Simulation summary

According to r²SCAN, InNi₂Mg₆ (Immm, no. 71) has a dNN(Ni–Ni) of 2.29 angstrom, a Mg–Ni nearest-neighbor distance of 2.56 angstrom, a Ni–In nearest-neighbor distance of 2.72 angstrom and a Mg–In nearest-neighbor distance of 2.92 angstrom.
At the r²SCAN level, Ta4Ir5 (I4/mmm) shows a Ta–Ir nearest-neighbor distance of 2.67 angstrom.